Calculated properties

formula	symmetry	case	method	remark	result
tetragonal RuPt12Pd3	P4/mmm	substitutional Ga on the Pt site (Ga_Pt) (site 3 of 5), 1/24 substitution	PET-OMat-S (machine-learned potential)	-	substitution energy -1.5 eV
Sr3Mg3CdLa	I4mm	-	OFR2	-	density of states within about 0.4 eV of the Fermi level 0.928 states/eV per atom
monoclinic Ca2O2Cl3	C2/m	-	DFT-PBEsol	-	volume 22 Å³/atom
cubic AuNiSb	F-43m	substitutional Pt on the Au site (Pt_Au), 1/8 substitution	DFT-r2SCAN	-	lattice constant a 6.016 Å; mean distance from the doped site to its 4 nearest neighbours 2.613 Å; change in volume per atom -0.829 %
tetragonal La2Rh2Bi(100) slab	P4/mbm	d_slab = 11.5 Å	DFT-PBEsol	-	mean distance to the nearest neighbour 2.816 Å; distance between the film's outermost nuclei 10.16 Å; shortest distance between two atoms 2.701 Å
tetragonal Ba6CaMg(100) slab	I4/mmm	d_slab = 12.7 Å	DFT-r2SCAN	-	density of states within about 0.2 eV of the Fermi level 1.438 states/eV per atom
tetragonal Sc5RhIn4(110) slab	P4/mmm	d_slab = 8.9 Å	DFT-HSE06	-	computed band gap 0.0 eV
RuTlOCl4	-	neutral Tl vacancy (V_Tl) in a sheet, 28 atoms/cell	DFT (LDA)	-	density of states within about 0.4 eV of the Fermi level 0.547 states/eV per atom
HfSbTe	Immm	(100) surface, 3.8 Å film	DFT-HSE06	-	ionization energy 4.6 eV
rhombohedral ordered Sn0.2Ge0.8S0.4Te0.6(11-20) slab	R3m	d_slab = 4.1 Å	DFT-r2SCAN	-	surface energy 0.2 J/m2
tetragonal Ba3Sc2O7	I4/mmm	neutral O vacancy (V_O) (site 3 of 3), 24 atoms/cell	DFT-HSE06	-	density of states within about 0.4 eV of the Fermi level 0.541 states/eV per atom
tetragonal Co4PtAl5	P4/mmm	-	DFT-r2SCAN	-	density of states within about 0.4 eV of the Fermi level 0.368 states/eV per atom
FeCoNi3Pt3	C2/m	-	rVV10	-	density of states within about 0.4 eV of the Fermi level 1.199 states/eV per atom; spin polarisation near the Fermi level -55.28 %; largest spin moment on one atom 2.958 μB
hexagonal Lu5Ge3O	P63/mcm	neutral O vacancy (V_O), 36 atoms/cell	DFT-HSE06	-	density of states within about 0.4 eV of the Fermi level 0.290 states/eV per atom
tetragonal NbMnRh6	P4/mmm	neutral Mn vacancy (V_Mn), supercell size: 32 atoms, reference: pure elements	SevenNet-0 (machine-learned potential)	-	formation energy 1.8 eV
ZrRhCuSi2	I-4m2	neutral Zr-on-Cu antisite, 25-atom cell, from the pure elements	rMS-RPBEl	doubtful: it includes the strain energy of another functional's geometry	formation energy 0.5 eV